Simulation summary

Crystal, Symmetry, System, experiment, Method, Remark, Result
Cd2Zn4TeSSe4, P1, -, -, Stillinger-Weber (force field), -, bulk modulus K 66 GPa
BaSrPt2Ga2, P-3m1, -, -, GGA-PBEsol, -, volume per atom 24.3 Å³/atom
Mg2Ba2P2O, I4/mmm, -, -, r²SCAN, -, conduction-band effective mass 0.25 m0
GaZn2Nb, P4/mmm, -, -, rMS-RPBEl, -, volume per atom 15.0 Å³/atom
SnMg4Te5, I4/mmm, -, -, HSE06, -, theoretical energy gap 0.00 eV
In2ZnSiO6, R-3, -, -, PET-OMat-S+D3(BJ) (machine-learned potential), -, isotropic shear modulus μ (Hill approximation) 74.34 GPa; VRH-averaged elastic modulus E 193.2 GPa; elastic constant C11 308.4 GPa; elastic constant C12 143.3 GPa; elastic constant C13 74.29 GPa; elastic constant C33 262.8 GPa
Al4NP2As, P-4m2, using the Ga4NP2As cell parameters, -, r²SCAN, -, mean nearest-neighbour (NN) spacing 2.246 Å; mean distance d_avg of the 4 nearest atoms from the Al site 2.291 Å
Ca2Ti2SnSiO10, C2, +2.25% biaxial strain in the (010) plane, -, r²SCAN, -, lowest optical phonon frequency at Γ (imaginary shown as negative) -197.7 cm⁻¹
Cu3Ag2Ge, R-3m, -, -, GGA-PBEsol, -, density of states N(E) averaged over approximately EF ± 0.2 eV 0.313 states/eV per atom; direction-averaged Drude plasma frequency 6.322 eV; in-plane Drude plasma frequency 5.799 eV; intraband plasma energy for polarisation parallel to the c axis 7.255 eV; ρ0λ averaged over transport directions 10.53 10⁻¹⁶ Ω m²; ab-plane ρ × λ 12.60 10⁻¹⁶ Ω m²
Co4YMg, F-43m, -, -, LDA, -, theoretical energy gap 0.00 eV
ZrTi2N3, I4/mmm, -, -, SOGGA, -, density of states N(E) averaged over approximately EF ± 0.2 eV 0.370 states/eV per atom
W4S5Se3, P3m1, at 1.5 GPa, -, rVV10, without LO-TO splitting, highest optical phonon frequency at Γ 415 cm⁻¹
AlHf2N MAX phase, -, -, -, HSE06, doubtful: it includes the strain energy of another functional's geometry, formation enthalpy -1.13 eV per atom
Cd5Se4Te, R3m, -, -, LDA, doubtful: it includes the strain energy of another functional's geometry, formation enthalpy -0.47 eV per atom
Zn6SSe2Te3, Pm, -, -, r²SCAN, -, mean nearest-neighbour (NN) distance of zinc for a coordination number of 4 2.535 Å
HgAcO6I, P312, -1.5% isotropic strain within the (0001) plane, -, r2SCAN+D3(BJ), -, strain energy per atom 4.727 meV atom⁻¹; mean in-plane stress σ∥ (positive = tensile) -3.249 GPa
Ga5CoY, P4/mmm, -, -, r²SCAN, -, formation enthalpy -0.46 eV per atom
Sn2Cu4Ti3, P-62m, -, -, MACE-MPA-0 (machine-learned potential), -, volume per atom 16.3 Å³/atom
titanium tritelluride, Cmcm, -, -, LDA, -, density of states N(E) averaged over approximately EF ± 0.2 eV 0.391 states/eV per atom
AlW6Si, Pm-3, -, -, GGA-PBEsol, -, density of states N(E) averaged over approximately EF ± 0.2 eV 0.439 states/eV per atom; isotropic shear modulus μ (Hill approximation) 153.0 GPa; VRH-averaged elastic modulus E 388.8 GPa; elastic constant C11 558.5 GPa; elastic constant C12 143.7 GPa; elastic constant C44 124.6 GPa
Nb2VMo, Fm-3m, -, -, BEEF-vdW, -, "elastic constant C44 28.87 GPa; Poisson's ratio (Voigt–Reuss–Hill average) 0.398; speed of sound (longitudinal, polycrystalline) 5.429 km/s; vt (polycrystal) 2.235 km/s; Debye temperature ΘD from the average sound velocity 296.3 K"
chalcopyrite zinc silicon nitride, -, -, -, LDA, doubtful: it includes the strain energy of another functional's geometry, formation enthalpy -1.08 eV per atom
TiAg2Li2S4, I-42m, -, -, GGA-PBEsol, -, static dielectric constant ε0 8.2
BiSbNb2O8, P-1, -, -, GGA-PBEsol, -, theoretical energy gap 2.32 eV
Se, R-3, -, "Se (gray (trigonal), P3121): thermal conductivity 4.52 W/(m K) (along c, 298 K); Se (gray, P3121): thermal conductivity 1.31 W/(m K) (in the basal plane, 300 K)", rVV10, doubtful, lattice thermal conductivity perpendicular to the c axis at 300 K 1.595 W/(m·K); c-axis lattice thermal conductivity at 300 K 0.587 W/(m·K)
Ni2PtCo, P4/mmm, -, -, GGA-PBEsol, -, density of states N(E) averaged over approximately EF ± 0.2 eV 1.411 states/eV per atom; average vF 2.699 10⁵ m/s; spin polarization around the Fermi energy -69.55 %; isotropic shear modulus μ (Hill approximation) 113.0 GPa; VRH-averaged elastic modulus E 292.7 GPa; elastic constant C11 340.3 GPa
HfTe, I41md, -, -, GGA-PBEsol, without LO-TO splitting, highest optical phonon frequency at Γ 191 cm⁻¹
ScBi2O4F, C2/m, -, -, SevenNet-l3i5 (machine-learned potential), without LO-TO splitting, highest optical phonon frequency at Γ 519 cm⁻¹
VMo2TiSi4, Pmm2, -, -, optPBE-vdW, doubtful: it includes the strain energy of another functional's geometry, formation enthalpy -0.23 eV per atom
Os3As2, P-3m1, +3% shear strain between [0001] and [11-20], -, MS-B86bl, -, theoretical energy gap 0.00 eV
SnTiTe4, P2221, -, -, SOGGA, -, formation enthalpy -0.32 eV per atom
AlGa3P3Sb, Amm2, -, -, WC, -, volume per atom 22.4 Å³/atom